Within PET-OMat-S (machine-learned potential), CoO6PSr2 (Fm-3m) is found to have a lowest zone-centre optic mode frequency (negative when imaginary) of 87.38 1/cm. Ge3Ru4Ta (I4/mmm) was studied in PET-OMat-S (machine-learned potential), where its lowest zone-centre optic mode frequency (negative when imaginary) equals 105.2 1/cm. Within DFT-PBEsol, NbO4Yb (I41/amd) is found to have a lowest zone-centre optic mode frequency (negative when imaginary) of 75.16 1/cm. UMo4Al8 (I4/mmm) was studied in MACE-MPA-0 (machine-learned potential), where its lowest zone-centre optic mode frequency (negative when imaginary) equals 66.48 1/cm.